Simulation summary

| Crystal | Space group | Case | Theory | Remark | Result | lab value |
|---|---|---|---|---|---|---|
| SnHfMg₂O₆ | R3 | - | WC | doubtful | hole effective mass (harmonic mean over directions) 2.081 m_e | - |
| GaInSc₂Y₄N₈ | Cm | - | DFT-PBE | - | hole effective mass (harmonic mean over directions) 0.576 m_e | - |
| AlScO₃ | R32 | - | DFT-PBEsol | doubtful | hole effective mass (harmonic mean over directions) 1.786 m_e | - |
| SnRbCsCl₆ | F4̄3m | - | DFT-PBEsol | doubtful | hole effective mass (harmonic mean over directions) 1.540 m_e | - |
| Sn₃Pt₃PdTi₄Si | R3m | - | DFT (r2SCAN) | - | hole effective mass (harmonic mean over directions) 0.726 m_e; alloy formation enthalpy from the P4̄3m parent compounds Ti₄PdPt₃Sn₄ and Ti₄PdPt₃Si₄ 15.07 meV per atom | - |
| PtCs₂Cl₃F₃ | Fmm2 | - | r2SCAN+SOC | doubtful | hole effective mass (harmonic mean over directions) 4.077 m_e | - |
| Sr₃AsBr₃ | Pm3̄m | - | DFT (LDA) | - | hole effective mass (harmonic mean over directions) 0.314 m_e; VRH shear modulus G 21.84 GPa; polycrystalline Young's modulus (Hill) 54.74 GPa; elastic stiffness constant C11 93.10 GPa; elastic stiffness constant C12 8.94 GPa; elastic stiffness constant C44 13.62 GPa | - |
| In₄SeS₃ | Pm | - | optB86b-vdW | - | hole effective mass (harmonic mean over directions) 0.329 m_e | - |
| Rb₁₂IClBr₁₀ | C2/m | - | DFT-PBEsol | doubtful | hole effective mass (harmonic mean over directions) 1.197 m_e | - |
| GaInSe₂ | R3m | 2D slab, 1L | PBE+D3(BJ) | - | hole effective mass (harmonic mean over directions) 3.410 m_e | - |
| Ge4SnSiN8 | Pm | - | PBE+D3(BJ) | doubtful | hole effective mass (harmonic mean over directions) 4.933 m_e | - |
| In₃AlSc₂N₆ | P1 | - | DFT-PBE | doubtful | hole effective mass (harmonic mean over directions) 1.870 m_e | - |
| Sn₂Ge₂Se₃Te | Pm | 2D slab, 1L | rev-vdW-DF2 | - | hole effective mass (harmonic mean over directions) 0.157 m_e | - |
| alpha-GeTe | R3m | - | DFT-PBEsol | - | hole effective mass (harmonic mean over directions) 0.123 m_e | hole mass 0.3 m_e (2e+20 carriers per cm³, density-of-states) |
| Ag₄Br₃Cl | P4̄3m | - | DFT (r2SCAN) | - | hole effective mass (harmonic mean over directions) 0.708 m_e; VRH shear modulus G 1.99 GPa; polycrystalline Young's modulus (Hill) 5.86 GPa; highest Γ-point phonon frequency of the simulation cell 177.3 cm⁻¹; alloy formation enthalpy from the F4̄3m parent compounds AgBr and AgCl 0.908 meV per atom; Poisson's ratio (Voigt–Reuss–Hill average) 0.470 | - |
| GaIn₃Se₄ | Pm | 2D slab, 1L | PBE+D3(BJ) | doubtful | hole effective mass (harmonic mean over directions) 6.526 m_e | - |
| InScYN₃ | P3m1 | - | DFT-PBE | doubtful | hole effective mass (harmonic mean over directions) 0.547 m_e | - |
| Cu₄Li₃NaO₄ | Imm2 | - | DFT-PBEsol | doubtful | hole effective mass (harmonic mean over directions) 5.770 m_e | - |
| W₂CdZn₅N₈ | P1 | - | DFT (r2SCAN) | - | hole effective mass (harmonic mean over directions) 1.395 m_e; alloy formation enthalpy from the Pmn21 parent compounds Zn₃WN₄ and Cd₃WN₄ 12.54 meV per atom | - |
| MoSeTe | P-3m1 | - | rev-vdW-DF2 | - | hole effective mass (harmonic mean over directions) 1.268 m_e | - |
| HgCd₃Mg₂Te₆ | C2 | - | DFT-PBEsol | - | hole effective mass (harmonic mean over directions) 0.202 m_e; alloy formation enthalpy from the I4̄m2 parent compounds MgHg₂Te₃ and MgCd₂Te₃ 1.159 meV per atom | - |
| GaInS₂ | R3m | 2D slab, 2-layer slab | DFT (LDA) | - | hole effective mass (harmonic mean over directions) 3.261 m_e | - |
| GaBSbP | I2₁2₁2₁ | - | GLLB-SC | doubtful: the gap is so narrow that the bands may be inverted | hole effective mass (harmonic mean over directions) 0.188 m_e | - |
| MoWSe₄ | C2/m | 2D slab, 2-layer slab | r2SCAN+D3(BJ) | - | hole effective mass (harmonic mean over directions) 1.277 m_e | - |